First-principles data

crystal; space group; case; theory; remark; result; measured
tetragonal FrTl2NbS4; I-42m, No. 121; uniaxial [110] strain of +1.6%; PBEsol; -; ε(0) 15; -
rhombohedral CdAlSbSe; R3m, No. 160; -2.4% biaxial strain parallel to (0001); LDA; -; volume 27 Å³ per atom; -
LaY2Sn; P4mm; -; HSE06; doubtful: it includes the strain energy of another functional's geometry; formation enthalpy -0.4 eV per atom; -
monoclinic La2ZnHgHf2As6; Pm, No. 6; -; PET-OMat-S (machine-learned potential); -; "G_Hill 36.61 GPa; isotropic Young's modulus in the Voigt–Reuss–Hill (VRH) scheme 92.50 GPa; maximum phonon frequency at Γ (simulation cell) 220.3 cm⁻¹; Poisson's ratio from the Hill-averaged bulk and shear moduli 0.263; isotropic aggregate V_P 3.789 km s⁻¹; aggregate shear-wave velocity V_S 2.147 km s⁻¹"; -
tetragonal LaHfCu2; P4/mmm, No. 123; at the lattice parameters of LaHfRh2; HISS; -; lowest zone-center optical phonon frequency (negative if imaginary) 70.08 cm⁻¹; -
monoclinic SrCoS2O8; C2/m, No. 12; -; HSE06; -; mean Sr-site bond distance (CN = 10) 2.812 Å; -
pyrite-type SnO2; -; uniaxial [111] strain of +1%; N12; -; calculated smallest valence-to-conduction band gap at the same k-point 1.091 eV; unstrained SnO2 (P42/mnm): band gap 3.5 eV (approximate)
Al2PSb; Pmc21; +0.5% biaxial strain in the (001) plane; PET-OMat-S+D3(BJ) (machine-learned potential); -; "strain energy 0.571 meV per atom; mean biaxial stress (tension positive) 0.744 GPa"; -
rhombohedral InGaZnO4; R3m, No. 160; uniaxial [11-20] strain of -1.5%; PBEsol; -; volume 12 Å³ per atom; -
InGa3Al3As7; R3m; -; AM05; -; calculated smallest valence-to-conduction band gap at the same k-point 0.266 eV; -
MgScSe2; P4/mmm; -; LDA; -; "DOS within ~0.2 eV of E_F 0.390 states/eV per atom; Fermi-surface average of v_F 6.066 10⁵ m/s"; -
hexagonal FeGe; P6/mmm; -3% biaxial strain in the (10-10) plane; r2SCAN; -; magnetization M 1.0 μB per atom; unstrained FeGe (B20, P213): saturation moment per atom 0.5 μB (bulk, field-saturated helimagnet)
cubic ZrV4W; F-43m, No. 216; -; r2SCAN; -; DOS within ~0.2 eV of E_F 1.466 states/eV per atom; -
hexagonal HfVN2; P-6, No. 174; -; r2SCAN; -; formation enthalpy -1.3 eV per atom; -
tetragonal WRh2Al; P4/mmm, No. 123; -; AM05; -; calculated band gap 0.0 eV; -
tetragonal RbSrAs; P4/nmm, No. 129; -; PBEsol; without LO-TO splitting; ω_max(Γ) 157 cm⁻¹; -
trigonal BaSrZn2O2S2; P3m1, No. 156; -; HSE06; -; calculated band gap 3.7 eV; -
cubic CsO4I; F-43m, No. 216; -; LDA; -; electron effective mass 0.42 m0; -
SrPdF6; Fm-3m; +3% biaxial strain in the (001) plane, other dimensions held; PET-MAD-S 1.6 (machine-learned potential); without LO-TO splitting; ω_max(Γ) 585 cm⁻¹; -
Ga2NP; R3m; -1% uniaxial strain along [1-100]; r2SCAN; -; calculated band gap 0.0 eV; -
monoclinic HfMo2PtS8; C2/m, No. 12; -; SevenNet-0 (machine-learned potential); -; volume 20 Å³ per atom; -
rhombohedral Sn3Si2; R-3m, No. 166; -; PBEsol; -; volume 28 Å³ per atom; -
trigonal In2GaN2As; P3m1, No. 156; -; HSEsol; -; volume 17 Å³ per atom; -
monoclinic K4SnPbSe2Te2; Pm, No. 6; -; PET-OMat-S+D3(BJ) (machine-learned potential); -; volume 39 Å³ per atom; -